First-principles data

HSE03 predicts that ordered In₀.₂₅Ga₀.₅Al₀.₂₅P (Pm) (remark: doubtful: it includes the strain energy of another functional's geometry) has an energy of mixing from Ga3AlP4 and In3AlP4 in the Amm2 structure of 17.54 meV/atom.